Q: What does rev-vdW-DF2//r²SCAN+rVV10 give for HBr on fluorinated α-Al₂O₃(0001) (5.1 terminal and 5.1 bridging F per nm²) (coverage 0.73 × 10¹⁴ cm⁻², molecular state) (remark: not checked against measurements)?
A: The adsorption energy (negative if bound) is -0.29 eV.